Crystal & Symmetry & Theory & Calculated E_gap [eV] & observed \\
\hline
KCaHF2 & P4/mmm, tetragonal & HSE06 & 5.7 & - \\
LaRhTe & F-43m, cubic & r2SCAN+rVV10 & 0.9 & - \\
NbPS & Immm & HSE06 & 0.0 & band gap = 0 eV (a metal, no gap) \\
PdAsS & Pmn21, orthorhombic & r2SCAN & 0.0 & - \\
Li4Ca3Sn2N6 & C2/m, monoclinic & HSE06 & 2.5 & - \\
Cs5PdAs2 & P63/mmc, hexagonal & HSE06 & 0.0 & - \\
AgPu2O8 & C2/m, monoclinic & HSE06 & 1.5 & - \\
CaCu3O(PO4)3 & P21/m, monoclinic & HSE06 & 1.0 & - \\